DFT results

bare Cu(111) slab, reaction Mo(C6H6)2 → C12H11Mo* + H* (by C-H scission), 0.88 nm² cell | r2SCAN+rVV10 | dTS(C–H) of the bond cleaved in the reaction: 1.55 Å | lower limit of the transition-state imaginary frequency: 739 cm⁻¹ | zero-point correction to the activation energy measured from the separated reactants: -0.21 eV